Calculated properties

Crystal & Case & Theory & Remark & Difference in gas-referenced transition-state energy between the covered and clean surfaces (covered − clean) [eV] \\
\hline
surface reaction RuH₂(PF₃)₄* + H* ⟶ RuH(PF₃)₄* + H₂* over Al-terminated RuAl(100) with 13.6 nm⁻² of preadsorbed H & surface cell area 1.61 nm² & RPBE//rev-vdW-DF2 & the clean surface's value is doubtful; the clean surface's cell may differ in width & -0.13 \\
reaction Ru(C2H5)Cp(CO)2* → RuCp(CO)2* + C2H5* on Ru(10-15) precovered with 11.8 H per nm² & surface cell area 1.69 nm² & RPBE//rev-vdW-DF2 & it binds differently on the clean surface & 0.99 \\